r²SCAN+U gives barium manganese tantalate in P-3m1, no. 164 a largest atomic moment of 4.25 μB, a magnetisation of 0.00 T and a lead of parallel spins over the best other order of -3 meV per magnetic atom.

r²SCAN, with independent particles predicts that cubic nickel diphosphide in Pa-3, no. 205 has a film's extinction coefficient k at 193 nm of 2.08 and a film's refractive index n at 193 nm of 1.29.

Boltzmann equation in r²SCAN gives Y4Al4O11 in P1 a share of the lattice thermal conductivity that is tunnelling between modes at 300 K by the Boltzmann equation in r2SCAN of 7.00 %, a ratio of the best direction's lattice thermal conductivity to the worst's at 300 K by the Boltzmann equation in r2SCAN of 1.41, a lattice thermal conductivity in its worst direction at 300 K by the Boltzmann equation in r2SCAN of 7.39 W/(m K), a mean width of the phonons, as a share of their frequency, at 300 K by the Boltzmann equation in r2SCAN of 1.70 % and a mean lattice thermal conductivity in r2SCAN at 300 K of 9.09 W/(m K).

GGA-PBEsol predicts that a Sc5Ge4(010) slab in Pnma, no. 62 has a surface energy of 1.32 J/m².